When CaMn2P2 [P-3m1] is calculated with r2SCAN and PBEsol+U, the band center of the strongest IR absorption is 303 cm-1, the IR intensity of the most intense mode is 1037 km/mol, the ΣI_IR is 1919 km/mol and the highest LO frequency of the IR-active modes is 346 cm-1.

We ran r2SCAN+rVV10 and r2SCAN on LaTeCl [P4/nmm] and found that its band center of the strongest IR absorption is 143 cm-1, its IR intensity of the most intense mode is 321 km/mol, its ΣI_IR is 792 km/mol and its highest LO frequency of the IR-active modes is 247 cm-1.

When NdMoBO6 [P21/c] is calculated with DFT-r2SCAN, the band center of the strongest IR absorption is 1383 cm-1, the IR intensity of the most intense mode is 1382 km/mol, the ΣI_IR is 8670 km/mol and the highest LO frequency of the IR-active modes is 1451 cm-1.

We ran r2SCAN+U and HSE06 on Ba2CoTeO6 [Fm-3m] and found that its band center of the strongest IR absorption is 600 cm-1, its IR intensity of the most intense mode is 2689 km/mol, its ΣI_IR is 7132 km/mol and its highest LO frequency of the IR-active modes is 696 cm-1.

We ran DFT-r2SCAN on SrSiP2 [I-42d] and found that its band center of the strongest IR absorption is 489 cm-1, its IR intensity of the most intense mode is 976 km/mol, its ΣI_IR is 2069 km/mol and its highest LO frequency of the IR-active modes is 525 cm-1.

When Mg4P6N12Te [I-43m] is calculated with DFT-r2SCAN, the band center of the strongest IR absorption is 1036 cm-1, the IR intensity of the most intense mode is 15088 km/mol, the ΣI_IR is 29353 km/mol and the highest LO frequency of the IR-active modes is 1169 cm-1.

When cadmium silicon phosphide (CdSiP2) [I-42d] is calculated with DFT-r2SCAN, the band center of the strongest IR absorption is 478 cm-1, the IR intensity of the most intense mode is 722 km/mol, the ΣI_IR is 1592 km/mol and the highest LO frequency of the IR-active modes is 503 cm-1.

When Cu2CrS4 [P-42m] is calculated with r2SCAN+rVV10 and r2SCAN, the band center of the strongest IR absorption is 481 cm-1, the IR intensity of the most intense mode is 431 km/mol, the ΣI_IR is 681 km/mol and the highest LO frequency of the IR-active modes is 491 cm-1.

We ran DFT-r2SCAN on Sr3CaGe2 [Ibam] and found that its band center of the strongest IR absorption is 152 cm-1, its IR intensity of the most intense mode is 520 km/mol, its ΣI_IR is 1576 km/mol and its highest LO frequency of the IR-active modes is 207 cm-1.

When K2SnCl4·H2O [Pnma] is calculated with DFT-r2SCAN, the band center of the strongest IR absorption is 3574 cm-1, the IR intensity of the most intense mode is 892 km/mol, the ΣI_IR is 3307 km/mol and the highest LO frequency of the IR-active modes is 3723 cm-1.

We ran DFT-r2SCAN on In2SnO5 [Cmcm] and found that its band center of the strongest IR absorption is 473 cm-1, its IR intensity of the most intense mode is 1498 km/mol, its ΣI_IR is 5345 km/mol and its highest LO frequency of the IR-active modes is 762 cm-1.

When Ag2F3 [C2/c] is calculated with r2SCAN and HSE06, the band center of the strongest IR absorption is 406 cm-1, the IR intensity of the most intense mode is 284 km/mol, the ΣI_IR is 957 km/mol and the highest LO frequency of the IR-active modes is 498 cm-1.

We ran DFT-r2SCAN on Ba2Cu2O5 [Pna21] and found that its band center of the strongest IR absorption is 619 cm-1, its IR intensity of the most intense mode is 892 km/mol, its ΣI_IR is 3841 km/mol and its highest LO frequency of the IR-active modes is 683 cm-1.

When CsBaVS4 [Pnma] is calculated with r2SCAN+rVV10 and r2SCAN, the band center of the strongest IR absorption is 491 cm-1, the IR intensity of the most intense mode is 461 km/mol, the ΣI_IR is 1618 km/mol and the highest LO frequency of the IR-active modes is 530 cm-1.

When BaNi4O8 [R-3m] is calculated with r2SCAN+U and HSE06, the band center of the strongest IR absorption is 532 cm-1, the IR intensity of the most intense mode is 3881 km/mol, the ΣI_IR is 7231 km/mol and the highest LO frequency of the IR-active modes is 670 cm-1.

We ran DFT-r2SCAN on Ba2As2O7 [P-1] and found that its band center of the strongest IR absorption is 709 cm-1, its IR intensity of the most intense mode is 668 km/mol, its ΣI_IR is 5384 km/mol and its highest LO frequency of the IR-active modes is 925 cm-1.